First-principles data

According to r2SCAN on HSE06 geometries, Zn replacing Ga next to a missing N atom in GaN (charge +1, spin 1/2, about Cs symmetry, nucleus: Ga with 3 N at 1.90 Å, with the most spin, mean of 2 alike) (remark: this charge is never the stable one) has a ⁶⁹Ga quadrupolar coupling constant CQ of 73.9 MHz and a spin-up minus spin-down electron count in the atom's Voronoi cell of 0.180 electrons.